Calculated properties

compound  symmetry  case  theory  remark  result  experiment
TiPtSe2Te2  Pm  S substituting for Se (next to 1 Pt and 2 Ti), 1 in 8  r2SCAN+D3(BJ)  -  substitutional energy -0.31 eV  -
Cd2SSe  R3m  Sb substituting for Se, 25% Sb  WC  -  theoretical gap between the highest occupied and lowest unoccupied levels 0.000 eV  -
CSi4  C2/m  (110) surface, 4.8 Å film  LDA  doubtful  density of electronic states g(E) within roughly 0.2 eV on either side of the Fermi level 0.194 states/eV per atom  -
wurtzite zinc monoselenide  -  (10-10) facet, film thickness 14.0 Å  PBEsol+D3(BJ)  -  CBM depth below vacuum 4.12 eV  ZnSe (F-43m): electron affinity 4.09 eV (300 K)